N1 Sn1 Ti3 (space group No. 63) was studied in HISS, where its DOS near E_F (about ±0.2 eV) equals 0.379 states/eV per atom.
Ag1 Au2 Bi2 In1 (space group No. 115) (keeping the AgAu2InSb2 lattice) was studied in WC, where its DOS near E_F (about ±0.2 eV) equals 0.369 states/eV per atom.
Al5 Ni4 Ti1 (space group No. 123) was studied in TPSS, where its DOS near E_F (about ±0.2 eV) equals 0.498 states/eV per atom.
Within SCAN, Al1 In2 P2 Sb1 (space group No. 164) is found to have a DOS near E_F (about ±0.2 eV) of 0.360 states/eV per atom.
Within LAK, ThCr2Si2-type BaPd2As2 (space group No. 139) (at 3 GPa) is found to have a DOS near E_F (about ±0.2 eV) of 0.413 states/eV per atom.
Within LAK, Si2 W1 Zr2 (space group No. 127) (+0.8% isotropic strain within the (001) plane) is found to have a DOS near E_F (about ±0.2 eV) of 0.292 states/eV per atom.
Cr3Si (space group Pm-3n) (+2% biaxial strain in the (001) plane) was studied in r2SCAN, where its DOS near E_F (about ±0.2 eV) equals 0.672 states/eV per atom and its mean biaxial stress (tension positive) equals 10.61 GPa.
Within PBEsol, Co3 Fe1 (space group No. 221) (remark: doubtful) is found to have a DOS near E_F (about ±0.2 eV) of 1.012 states/eV per atom, a spin polarization P close to the Fermi level of -66.65 % and a maximum local spin moment of 2.575 μB.